DFT results

Compound & Symmetry & Case & Theory & Remark & Result \\
\hline
ordered Hf$_{0.5}$Zr$_{0.5}$O$_{2}$ & Pc, monoclinic & (W$_\text{Hf}$–Si$_\text{Hf}$) defect complex, polar orthorhombic phase, Hf and Zr in alternate (001) planes, charge -1, spin 3/2, about C1 symmetry, nucleus: O with 1 Zr at 2.09 Å, 1 W at 2.13 Å and 1 Hf at 2.14 Å, 2.13 Å from the atom with the most spin & hybrid DFT (HSE06) & the sign means little, as η is near 1 & ¹⁷O quadrupolar coupling constant C$_{Q}$ -2.06 MHz; electric field gradient asymmetry parameter 0.93 \\
corundum (Al$_{2}$O$_{3}$) & - & (Cu$_\text{i}$–Ga$_\text{Al}$) defect complex, charge +2, spin 1/2, about C1 symmetry, nucleus: O with 4 Al at 1.89 to 2.07 Å and 1 Cu at 2.04 Å, 2.04 Å from the atom with the most spin & r2SCAN on HSE06 geometries & - & ¹⁷O quadrupolar coupling constant C$_{Q}$ 2.11 MHz; spin density integrated over the atom's Voronoi cell 0.018 electrons \\
monoclinic ZrO$_{2}$ & P2$_{1}$/c, monoclinic & (O$_\text{i}$–Si$_\text{Zr}$) defect complex, charge +1, spin 1/2, about C1 symmetry, nucleus: O with 1 O at 1.32 Å, 1 Si at 1.85 Å and 1 Zr at 2.71 Å, part of the defect and with the most spin & DD-PBE0 on HSE06 geometries & the sign means little, as η is near 1 & ¹⁷O quadrupolar coupling constant C$_{Q}$ 12.1 MHz \\
rutile TiO$_{2}$ & P4$_{2}$/mnm, tetragonal & point defect Pd$_\text{Ti}$, charge +1, spin 1/2, about C1 symmetry, nucleus: O with 1 Pd at 1.94 Å and 2 Ti at 2.16 to 2.19 Å, with the most spin & r2SCAN on HSE06 geometries & a lower, rearranged state exists & ¹⁷O quadrupolar coupling constant C$_{Q}$ -6.14 MHz; spin density integrated over the atom's Voronoi cell 0.629 electrons \\
beta-Ga2O3 & C2/m & Ta on Ga's site, charge +1, spin 1/2, on the Ga site with 6 O at a mean 2.00 Å, about Cs symmetry, nucleus: O with 2 Ga at 1.85 to 1.97 Å and 1 Ta at 2.01 Å, 2.01 Å from the atom with the most spin, mean of 2 alike & hybrid DFT (HSE06) & sensitive to the k-mesh; the sign means little, as η is near 1 & ¹⁷O quadrupolar coupling constant C$_{Q}$ -3.17 MHz; electric field gradient asymmetry parameter 0.97 \\
monoclinic HfO$_{2}$ & - & (Ti$_\text{Hf}$–Mg$_\text{Hf}$) defect complex, charge -1, spin 1/2, about C1 symmetry, nucleus: O with 3 Hf at 2.05 to 2.19 Å, 2.61 Å from the atom with the most spin & r2SCAN on HSE06 geometries & this charge is never the stable one; the sign means little, as η is near 1 & ¹⁷O quadrupolar coupling constant C$_{Q}$ 1.51 MHz \\
HfSiO4 & I41/amd & P on Si's site next to a vacancy of Si, charge 0, spin 1/2, about C1 symmetry, nucleus: O with 1 O at 1.31 Å, part of the defect and with the most spin & r2SCAN on HSE06 geometries & - & ¹⁷O quadrupolar coupling constant C$_{Q}$ 18.8 MHz; spin density integrated over the atom's Voronoi cell 0.654 electrons \\
zircon (ZrSiO$_{4}$) & - & (P$_\text{Si}$–Al$_\text{Si}$) defect complex, charge +1, spin 1/2, about Cs symmetry, nucleus: O with 1 Al at 1.81 Å and 2 Zr at 2.23 to 2.34 Å, with the most spin & r2SCAN on HSE06 geometries & - & ¹⁷O quadrupolar coupling constant C$_{Q}$ -11.6 MHz; spin density integrated over the atom's Voronoi cell 0.699 electrons \\
tetragonal rutile SnO$_{2}$ & - & point defect Cr$_\text{Sn}$, charge 0, spin 1, about D2h symmetry, nucleus: O with 3 Sn at 2.05 to 2.06 Å, 3.63 Å from the atom with the most spin, mean of 4 alike & r2SCAN on HSE06 geometries & - & ¹⁷O quadrupolar coupling constant C$_{Q}$ 6.47 MHz; spin density integrated over the atom's Voronoi cell -0.001 electrons \\
α-quartz SiO$_{2}$ & P3$_{2}$21, trigonal & (Hf$_\text{Si}$–Hf$_\text{Si}$) defect complex, charge +1, spin 1/2, about C1 symmetry, nucleus: O with 1 Si at 1.61 Å and 1 Hf at 1.90 Å, 2.51 Å from the atom with the most spin & r2SCAN on HSE06 geometries & - & ¹⁷O quadrupolar coupling constant C$_{Q}$ -2.38 MHz; spin density integrated over the atom's Voronoi cell 0.062 electrons \\
MgO & Fm$\bar{3}$m, cubic & (F$_\text{O}$–F$_\text{O}$) defect complex, charge +1, spin 1/2, about D2h symmetry, nucleus: O with 6 Mg at 2.09 to 2.14 Å, 2.09 Å from the atom with the most spin, mean of 4 alike & r2SCAN on HSE06 geometries & this charge is never the stable one; the sign means little, as η is near 1 & ¹⁷O quadrupolar coupling constant C$_{Q}$ -0.32 MHz \\
bixbyite In$_{2}$O$_{3}$ & Ia$\bar{3}$, cubic & point defect Pd$_\text{In}$, charge 0, spin 1/2, on the In site with 6 O at a mean 2.18 Å, about Ci symmetry, nucleus: O with 1 Pd at 2.06 Å and 3 In at 2.18 to 2.24 Å, 2.06 Å from the atom with the most spin, mean of 2 alike & r2SCAN on HSE06 geometries & - & ¹⁷O quadrupolar coupling constant C$_{Q}$ -4.36 MHz; spin density integrated over the atom's Voronoi cell 0.012 electrons \\
zincite (ZnO) & - & (N$_\text{O}$–Ag$_\text{Zn}$) defect complex, charge +1, spin 1/2, about Cs symmetry, nucleus: O with 4 Zn at 1.93 to 2.03 Å, 4.8 Å from the atom with the most spin & r2SCAN on HSE06 geometries & this charge is never the stable one; the ground state is unsure & ¹⁷O quadrupolar coupling constant C$_{Q}$ -1.55 MHz; spin density integrated over the atom's Voronoi cell -0.017 electrons \\
tetragonal GeO$_{2}$ & - & (Va$_\text{O}$–As$_\text{Ge}$) defect complex, charge 0, spin 1/2, about Cs symmetry, nucleus: O with 3 Ge at 1.86 to 1.96 Å, 1.96 Å from the atom with the most spin, mean of 2 alike & r2SCAN on HSE06 geometries & this charge is never the stable one & ¹⁷O quadrupolar coupling constant C$_{Q}$ 7.67 MHz; spin density integrated over the atom's Voronoi cell 0.060 electrons \\
wurtzite AlN & - & (Ti$_\text{Al}$–O$_\text{N}$) defect complex, charge -1, spin 3/2, about C1 symmetry, nucleus: O with 3 Al at 1.80 to 1.91 Å and 1 Ti at 2.16 Å, part of the defect, 2.16 Å from the atom with the most spin & r2SCAN on HSE06 geometries & - & ¹⁷O quadrupolar coupling constant C$_{Q}$ 1.59 MHz; spin density integrated over the atom's Voronoi cell 0.131 electrons \\
tetragonal SrTiO$_{3}$ & - & point defect Ag$_\text{Ti}$, charge -1, spin 1, about C1 symmetry, nucleus: O with 1 Ti at 1.88 Å, 1 Ag at 2.08 Å and 4 Sr at 2.59 to 2.92 Å, 2.08 Å from the atom with the most spin, mean of 3 alike & r2SCAN on HSE06 geometries & some of the distortion may be the host's own & ¹⁷O quadrupolar coupling constant C$_{Q}$ -4.55 MHz; spin density integrated over the atom's Voronoi cell 0.171 electrons \\
zinc-blende GaAs & F-43m & Be on Ga's site next to O on As's site, charge -1, spin 1/2, about Cs symmetry, nucleus: O with 1 Be at 1.62 Å and 2 Ga at 2.02 Å, part of the defect, 3.08 Å from the atom with the most spin & r2SCAN on HSE06 geometries & this charge is never the stable one & ¹⁷O quadrupolar coupling constant C$_{Q}$ 5.80 MHz; spin density integrated over the atom's Voronoi cell 0.082 electrons \\